formula & space group & system & functional & remark & result \\
\hline
Si2GeC & P3m1, No. 156 & - & PBE+SOC & - & electronic DOS g(E_F) 0.262 states/eV per atom; Fermi velocity averaged over the Fermi surface 5.208 10⁵ m/s \\
1T-TaTe2 & P-3m1 & - & DFT-LDA & doubtful: it includes the strain energy of another functional's geometry & relative energy E_rel (reference: C2/m structure) 56.14 meV/atom \\
B20 FeSi & - & -0.5% biaxial strain in the (111) plane & GGA-PBE & - & atomic volume 11 Å³ per atom \\
Pb3CdS4 & Pmmm & +2% biaxial strain in the (001) plane, other dimensions held & GGA-PBE & doubtful: the gap is so narrow that the bands may be inverted & electron effective mass m* 0.24 mₑ \\
Au3Mg & Pm-3m & - & SCAN & - & computed bandgap energy 0.0 eV \\
Na3AsSe3 & P2_13, No. 198 & -1.2% biaxial strain in the (001) plane & GGA-PBEsol & - & atomic volume 24 Å³ per atom \\
NbRuCuAl & Pmmm, No. 47 & - & MACE-MPA-0 (machine-learned potential) & doubtful: it relaxed to a cell whose proportions differ from the given one's by over 8% & formation enthalpy -0.2 eV/atom \\
Ti2N2O & Cmc2_1, No. 36 & - & r²SCAN & - & electron effective mass m* 0.93 mₑ \\